Calculations on WSi2 on AlP(110) with DFT-r2SCAN yield an interfacial energy σ of 1.96 J m-2.
With DFT-r2SCAN, we obtain for TiN on AlAs(001) an interfacial energy σ of 1.75 J m-2.
Calculations on TiN in contact with ZnS (001) with DFT-r2SCAN yield an interfacial energy σ of 1.26 J m-2.
With DFT-r2SCAN, we obtain for Sc in contact with AlSb (001) an interfacial energy σ of -1.19 J m-2.
With DFT-r2SCAN, we obtain for MoSi2 in contact with Si (001) an interfacial energy σ of 1.71 J m-2.
Calculations on Rh on CdZnTe2(001) with DFT-r2SCAN yield an interfacial energy σ of 0.768 J m-2.
With DFT-r2SCAN, we obtain for Cu in contact with InGaAs2 (001) an interfacial energy σ of 1.02 J m-2.
Calculations on NiGa in contact with InAlP2 (110) with DFT-r2SCAN yield an interfacial energy σ of 0.917 J m-2.
With DFT-r2SCAN, we obtain for TaGe2 in contact with Si (110) an interfacial energy σ of 0.908 J m-2.
With DFT-r2SCAN, we obtain for VSi2 in contact with AlGaSb2 (110) an interfacial energy σ of 1.35 J m-2.
Calculations on Tm in contact with Cd2SeTe (001) with DFT-r2SCAN yield an interfacial energy σ of -2.28 J m-2.
With DFT-r2SCAN, we obtain for NiSi2 in contact with In2AsP (001) an interfacial energy σ of 0.986 J m-2.
Calculations on Ag in contact with InAlAs2 (110) with DFT-r2SCAN yield an interfacial energy σ of 0.752 J m-2.
Calculations on Cr in contact with InP (110) with DFT-r2SCAN yield an interfacial energy σ of 1.00 J m-2.
Calculations on Li on BP(001) with DFT-r2SCAN yield an interfacial energy σ of -0.593 J m-2.
With DFT-r2SCAN, we obtain for TaSi2 in contact with InGaP2 (001) an interfacial energy σ of 1.38 J m-2.